First-principles data

At the r2SCAN level, AgAsSe in P2_1 shows a mean Bader effective charge QB of Ag of 0.31 e, a mean Bader effective charge QB of As of 0.18 e and a mean Bader effective charge QB of Se of -0.49 e.